Calculated properties

| Compound | Space group | Case | Theory | Remark | Result |
|---|---|---|---|---|---|
| non-crystalline SiOCN with 11 atom % H (represented by Si40O40N18C10H14) | - | one HCl molecule, at one cell's bottleneck, in a ring of 9 Si, 2 C, 4 N and 3 O atoms, centred 1.8 Å from the nearest atom of the undisturbed glass, closest contact H to H 1.91 Å | transition-state theory on r2SCAN+rVV10 | not checked against measurements; the glass is a bond-switching model; for the intact gas, which may also react with the glass; uncertain by an order of magnitude or more; a real film may be far more permeable | log10 permeability coefficient (mol m⁻¹ s⁻¹ Pa⁻¹) for that cell at 200 °C, dilute gas -27.4; log10 permeability coefficient (mol m⁻¹ s⁻¹ Pa⁻¹) for that cell at 400 °C, dilute gas -23.8 |
| self-trapped holes (a peroxide at charge +2) in amorphous In-Zn oxide (In:Zn = 1:2) | - | charge +2, as a peroxide ion, with O bonded to Zn at 1.93 Å, In at 2.17 Å, Zn at 2.29 Å, and O bonded to Zn at 2.05 Å, In at 2.29 Å | r²SCAN | a learned potential made the glass; the holes would rather be in the valence band | bond length d(O-O) 1.499 Å; highest harmonic frequency from a partial Hessian of the defect atoms only 812 cm^-1; mean q_Bader of that O -0.70 e |
| a-In-Zn-O (cation ratio In:Zn = 2:1) | - | Zn atom (bonded to 4 O; 3.32 Å from the defect) at interstitial H (charge -1; as H on metal; nearest metals Zn at 1.6 Å, Zn at 1.7 Å, In at 3.0 Å, Zn at 3.3 Å and In at 3.4 Å) | r²SCAN | not checked against measurements; a learned potential made the glass; usually not the lowest form at this charge; without the cell's charged background, about 0.2 eV higher per unit of positive charge; with the core hole its sign may differ | initial-state Zn 1s binding energy relative to the average for zinc in the defect-free film 0.14 eV; Zn 1s BE shift (initial state only, same atom, defective minus pristine) 0.03 eV |
| H2O impurity (one molecule, intact or as two OH) in amorphous 1:1:4 In-Ga-Zn oxide | - | at a site beside a void where it rests at charge 0 as two hydroxyls, with O bonded to Zn at 1.97 Å, Zn at 1.98 Å, Zn at 2.00 Å, and O bonded to Zn at 1.88 Å, Zn at 2.10 Å, Ga at 2.14 Å, Fermi level at the conduction band minimum, against water vapour | HISS | a learned potential made the glass; not checked against measurements, and a related check on crystals missed; without dispersion; one site in one model | formation energy in charge state 0 -1.63 eV |
| splitting of the silicon–hydrogen bond of Si(GeH3)(SiH3)2–H (a cluster mimicking SiGe) by solvent water | - | associative pathway in pure water, 3 extra explicit H2O | ωB97M-V/SMD//B3LYP-D4 | this method missed its lab check | electronic energy of the entrance-channel complex relative to the separated-reactant asymptote -22.7 kJ mol⁻¹; TS1 electronic energy relative to infinitely separated reactants (Si-O bond forming, 2 H transfers) 70.3 kJ mol⁻¹; ΔE_elec of the intermediate (adduct) vs. separated reactants 68.8 kJ mol⁻¹; electronic energy of the second transition state relative to the separated reactants (Si-H breaks and 2 H transfers) 106.5 kJ/mol; E_elec(PC) rel. to isolated reactants -40.8 kJ mol⁻¹ |
| amorphous oxide with a metal composition of In:Ga:Zn = 1:3:2 | - | Zn atom (with a share of the trapped electrons; neighbours O at 1.93, 2.00 and 2.07 Å; nearest metal Ga at 2.33 Å; 2.52 Å from the defect) at interstitial H (charge -1; as a hydroxyl; nearest metals Ga at 2.5 Å, Zn at 2.5 Å, Ga at 2.6 Å, In at 3.0 Å and Zn at 3.4 Å) | r²SCAN | not checked against measurements; a learned potential made the glass; metals trap two of the electrons, and in HSE06 such forms are almost never as stable as charge +1; without the cell's charged background, about 0.2 eV higher per unit of positive charge; with the core hole its sign may differ | initial-state Zn 1s binding energy relative to the average for zinc in the defect-free film 0.32 eV; Zn 1s BE shift (initial state only, same atom, defective minus pristine) -0.16 eV |
| Al2O3(0001) (α phase, bare surface) | - | band of the rock of CH3 bonded to Si (mixed with the antisymmetric Si-C stretch of CH3 bonded to Si; the 2nd highest in wavenumber of 3 such; 2 modes per cell) at the reacting site after the step SiMe3(NMe2) → SiMe3* + NMe2*, slab model with a cell area of 1.4 nm² | r2SCAN+rVV10 | the product may have lower forms | share of the assigned vibration in the band 59 % |
| reaction between adsorbed Al(N(CH3)2)3 and adsorbed RuCl4 yielding Al(N(CH3)2)3Cl and RuCl3 adsorbates on aluminum-terminated RuAl(100) | - | - | RPBE//rev-vdW-DF2 | this method puts whole depositions too far uphill; a bond is so stretched that an adsorbate may be little more than its pieces | ΔE of reaction with adsorbates at infinite separation -0.26 eV |
| an intermediate of the gas-phase ligand exchange Ru(dmpd)2 + Al(CH3)3 → Ru(dmpd)(CH3) + Al(dmpd)(CH3)2 | - | singlet, with both the old and the new bonds; dmpd: 2,4-dimethylpentadienyl | ωB97X-D3(BJ) | - | length of the Ru–C bond that is cleaved in the reaction 2.14 Å; MBO(Ru–C) for the bond broken during the reaction 2.68; length of the Al–C bond that is cleaved in the reaction 2.13 Å; MBO(Al–C) for the bond broken during the reaction 0.55; Ru–C separation for the bond created by the reaction 2.25 Å; Ru-C Mayer bond order (bond formed by the reaction) 0.59 |
| wurtzite Al0.67Sc0.33N doped with Hf (6.25% of cation sites), charge-compensated by cation vacancies (2.08% of cation sites) | - | fully relaxed, single Al28Sc16Hf3N48 SQS | r2SCAN+rVV10 | - | mean basal-plane Born effective charge of Al (⊥ c) 2.67 e; mean BEC of Al along c 2.78 e; mean basal-plane Born effective charge of Sc (⊥ c) 3.02 e; mean BEC of Sc along c 3.33 e; mean basal-plane Born effective charge of Hf (⊥ c) 3.53 e; mean BEC of Hf along c 4.34 e |
| the (21-32) twin boundary in WC-type MoP | - | - | r²SCAN | not checked against measurements | work of separation from the relaxed surface energies of the pristine crystal 2.65 J/m²; ideal brittle fracture energy of the perfect lattice on the GB planes 4.61 J/m² |
| AlH_ads → Al_ads + H_ads on the (110) surface of tungsten | - | - | rev-vdW-DF2 | - | Al–H distance in the transition state, breaking bond 1.92 Å; abs(ν_imag) at the TS, rigid slab 328 cm^-1; transition-state net Bader charge of the adsorbate 0.27 e; zero-point vibrational energy correction to the forward reaction barrier -0.04 eV |
| isolated neutral N–Cr diatomic system | - | state: lowest found, energy reference: free atoms | scalar-relativistic PBE0 | not checked against measurements | V(r = 0.35 Å) 1000.0 eV; V(r = 0.4 Å) 720.9 eV; V(r = 0.45 Å) 527.9 eV; V(r = 0.5 Å) 385.6 eV; V(r = 0.6 Å) 205.1 eV; V(r = 0.7 Å) 108.3 eV |
| Al-terminated D513 Pd2Al3(0001) with a flat, clean surface | - | cut with its top layer 1.02 Å above the next (Pd) layer, primitive surface cell | r²SCAN | - | Δd_12/d_12 -14.7 % |
| pristine GaN(10-10) | - | surface N atom (bonded to 4 Ga; 0.9 Å below the surface's top heavy atom; one of 6 alike) | r2SCAN+rVV10 | - | minimum bond distance r_min(N–Ga) 1.90 Å; length of the longest nitrogen–gallium bond 2.01 Å |
| cluster of 6 Mo atoms on a MoS2 monolayer | - | minimum-energy configuration found, non-reacted with the surface | rev-vdW-DF2 | the same calculation in r2SCAN+rVV10 missed its lab check | energy gain per atom on clustering of isolated adatoms (positive if clustering is favorable) 2.64 eV; E/atom above the bulk metal 2.42 eV; E_b/n relative to isolated gas-phase atoms (positive = bound) 4.34 eV; splitting energy into 3-atom + 3-atom adsorbed clusters 5.20 eV |
| N on O's site in amorphous In-Ga oxide (In:Ga = 1:1) | - | at an O site originally bonded to Ga at 1.81 Å, In at 2.05 Å, In at 2.21 Å, Fermi level at the conduction band minimum, against ½N2 and ½O2 | HISS | a learned potential made the glass; not checked against measurements, and a related check on crystals missed; a single hole may be bound too weakly; one site in one model | formation energy in charge state 0 4.94 eV |
| gas-phase reaction [GaMe2(OH)]2 → 2 GaMe2(OH) | - | - | a collision-limit estimate on ωB97M-V//PBE0-D3(BJ) | not checked against measurements | upper bound on log10(k∞/s⁻¹) at 200 °C 0.9; upper bound on log10(k∞/s⁻¹) at 300 °C 4.3; upper bound on log10(k∞/s⁻¹) at 400 °C 6.6 |
| Al substituted at the Ni position in non-crystalline Zr61Ni39 | - | site average | PBEsol on r2SCAN geometries | not checked against measurements; a learned potential made the glass; only 2 sites gave a value; sites were chosen for an easy hop of the host's atom | hopping barrier to a neighbouring vacant Ni site 0.17 eV |
| gaseous Fe(CO)5 | - | name: pentacarbonyliron | B2GP-PLYP-D3(BJ)//ωB97X-D3(BJ) | not checked against measurements; the double hybrid and the other functionals disagree | IP_vert 9.90 eV |
| intermediate in the aqueous cleavage of the Si-O bond of Si(CH2CH2CF3)(OH)2-OSiH3 (a cluster model of a low-k film or a silane's monolayer) by F⁻ | - | 3 further explicit waters, etchant at 1 mol/L, associative path; at this point: adduct | B3LYP-D4/C-PCM | - | silicon–oxygen separation along the bond to the leaving group 1.788 Å; length of the new Si-F bond 1.759 Å; angle θ between the newly formed bond and the bond to the leaving group (LG) 174 ° |
| NbSi2 (niobium silicide) | P6_222, #180 | Si vacancy | PBEsol + dilute-defect thermodynamics | the same calculation in r2SCAN missed its lab check on diffusion in compounds | apparent defect formation energy at 300 °C, stoichiometric composition 2.50 eV; Arrhenius formation energy at 300 °C in Nb-rich material (0.2 at.% excess Nb) 1.38 eV; Arrhenius formation energy at 300 °C in Si-rich material (0.2 at.% excess Si) 3.58 eV |
| SiO2 (amorphous, 4.1 surface OH per nm²) | - | W atom (in C8H18N2W; bonded to 2 N, and to 2 O of the surface) of the adsorbed product of the step O-H* + O-W(NtBu)2(NMe2)* → (O)2W(NtBu)2* + HNMe2 (earlier: W(NtBu)2(NMe2)2 binds at O-H and loses NMe2 as HNMe2), coverage = 0.69/nm2 | PBEsol ΔSCF on r2SCAN+rVV10 geometries | not checked against measurements; one small patch, and a learned potential made the glass; the surface is metastable, as it has a lower form; the product may have lower forms; less sure for a transition metal in a compound | core-level W 4f7/2 binding-energy shift (relative to W bonded to 4 N in gaseous W(NtBu)2(NMe2)2) 1.39 eV |
| amorphous oxide with a metal composition of In:Ga:Zn = 1:1:2 | - | O atom (bonded to 1 Ga and 2 Zn; 3.08 Å from the defect) at an O vacancy holding two H (charge +2; as one H on metal and a hydroxyl; the missing O was bonded to 1 In, 1 Ga and 2 Zn; nearest metals In at 2.0 Å, Zn at 2.2 Å, Zn at 2.4 Å, Ga at 2.6 Å and Zn at 3.5 Å) | r²SCAN | not checked against measurements; a learned potential made the glass; includes a lasting rearrangement of the glass; without the cell's charged background, about 0.2 eV higher per unit of positive charge; with the core hole its sign may differ | initial-state O 1s binding energy relative to the average for oxygen in the defect-free film 0.41 eV; O 1s BE shift (initial state only, same atom, defective minus pristine) 0.49 eV |